Simulation summary

1. C2MgN2Se2 in #14, under 3 GPa: r2SCAN+D3(BJ) electron effective mass m* 1.11 m_e
2. alpha-PbO in P4/nmm, +2% uniaxial strain along [100], other dimensions held: HSE06 electron effective mass m* 0.33 m_e
3. C3H5N9 in #2, -1.5% (001) biaxial strain: r2SCAN+D3(BJ) electron effective mass m* 2.33 m_e
4. SrPtCl6 in #166, fixed SrPtBr6 cell: rVV10 (remark: doubtful) electron effective mass m* 0.55 m_e
5. HfZr3Co4Fe4In4 in P-43m: mBEEF (remark: doubtful: the gap is so narrow that the bands may be inverted) electron effective mass m* 0.23 m_e
6. tetragonal BiOBr in #129, -4.5% biaxial (001) strain at constant perpendicular cell length: LDA electron effective mass m* 0.38 m_e
7. ScBi2AlGaN5 in Cm: HSE06 electron effective mass m* 0.54 m_e
8. C6H8B2O4 in #2, +1.2% (010) biaxial strain: r2SCAN+D4 electron effective mass m* 1.68 m_e
9. C17H22B10 in #2: TASK (remark: doubtful) electron effective mass m* 7.25 m_e
10. KNa4Br5 in Immm: LAK electron effective mass m* 0.35 m_e
11. CoSCl in #12: rVV10 electron effective mass m* 0.64 m_e
12. In3Al2P3Sb2 in #44, +1% strain applied along the [100] axis: PBEsol electron effective mass m* 0.07 m_e
13. MgNa2SnS4 in #82, fixed MgNa2SnSe4 cell: r2SCAN electron effective mass m* 0.38 m_e
14. SrTaNO2 in Pmc21, +1% uniaxial strain along [010]: WC electron effective mass m* 0.65 m_e
15. CBr4N2S3 in Pna21, at 3 GPa: rVV10 electron effective mass m* 3.03 m_e
16. alpha-CaF2, +1% strain applied along the [111] axis: HSE06 electron effective mass m* 0.55 m_e